1. β-Si₃N₄(101̄0), initially bare, with 2 N replaced by 3 O at 6.0 per nm², recoil ejection of SiO from the surface, whole-group outward normal kick of SiO (shared ligands counted), surface bonds 3 Si-O + 1 O-Si, Si depth 2.42 Å below the highest atom, 1.32 nm² cell at 0 K: r²SCAN molecular dynamics (remark: not checked against measurements) outward kinetic energy left to the SiO once it has escaped (estimated after a recoil of 29.02 eV) 0.22 eV, outward kinetic energy left to the SiO once it has escaped (estimated after a recoil of 30.62 eV) 3.21 eV